Calculated properties

Formula  Symmetry  Method  Result
TaNi₃Zn₂  P4/mmm  r²SCAN  average Bader volume per Ta atom 14.1 Å^3; average Bader volume per Ni atom 12.6 Å^3; average Bader volume per Zn atom 11.2 Å^3
HfCoNiGa  F-43m  r²SCAN  average Bader volume per Hf atom 12.8 Å^3; average Bader volume per Co atom 13.9 Å^3; average Bader volume per Ni atom 14.3 Å^3; average Bader volume per Ga atom 14.2 Å^3
Y₅CoTe₄  I4/m  r2SCAN+rVV10  average Bader volume per Y atom 17.4 Å^3; average Bader volume per Co atom 32.9 Å^3; average Bader volume per Te atom 40.9 Å^3
V₂Co₃Pt  Cmmm  r²SCAN  average Bader volume per V atom 9.7 Å^3; average Bader volume per Co atom 12.0 Å^3; average Bader volume per Pt atom 17.8 Å^3